Computed values

Q: What does MACE-MPA-0 (machine-learned potential) give for N substituting for C (site 1 of 2) in C4OTi5 (R-3m, no. 166) (1/16 substitution)?
A: The substitution energy is -1.80 eV.